{"compound": "rhombohedral S2 Tl1 Yb1", "space_group": "R-3m", "system": "temp. 300 K", "method": "r2SCAN meta-GGA", "phononic part of the thermal conductivity [W/(m·K)]": 1.8, "isotopically pure lattice thermal conductivity [W/(m·K)]": 1.8, "lattice thermal conductivity of a polycrystal with 100 nm grains [W/(m·K)]": 1.5, "lattice thermal diffusivity (D_lat) [mm²/s]": 1.1, "isochoric heat capacity Cv [MJ/(m³ K)]": 1.56, "heat-capacity-weighted anharmonic linewidth (% of frequency)": 3.4}
{"compound": "tetragonal Ba1 Ca3 Se4", "space_group": "P4/mmm", "system": "temp. 300 K", "method": "r2SCAN+rVV10", "κL along a [W/(m·K)]": 4.7, "κL along b [W/(m·K)]": 4.7, "κL along c [W/(m·K)]": 2.5}
{"compound": "monoclinic B2 O4 V1", "space_group": "C2/c", "system": "temp. 300 K", "method": "r2SCAN+U", "phononic part of the thermal conductivity [W/(m·K)]": 42, "isotopically pure lattice thermal conductivity [W/(m·K)]": 42, "lattice thermal conductivity of a polycrystal with 100 nm grains [W/(m·K)]": 22, "lattice thermal diffusivity (D_lat) [mm²/s]": 15, "isochoric heat capacity Cv [MJ/(m³ K)]": 2.76, "heat-capacity-weighted anharmonic linewidth (% of frequency)": 0.48}
{"compound": "Cu2SiS3", "space_group": "Fdd2", "system": "at 300 K", "method": "r2SCAN meta-GGA", "phononic part of the thermal conductivity [W/(m·K)]": 4.1, "isotopically pure lattice thermal conductivity [W/(m·K)]": 4.1, "lattice thermal conductivity of a polycrystal with 100 nm grains [W/(m·K)]": 1.8, "lattice thermal diffusivity (D_lat) [mm²/s]": 2.0, "isochoric heat capacity Cv [MJ/(m³ K)]": 2.07, "heat-capacity-weighted anharmonic linewidth (% of frequency)": 3.9, "expt.": "Cu2SiS3 (phase not stated): thermal conductivity 2.3 W/(m K) (300 K, with excess Si)"}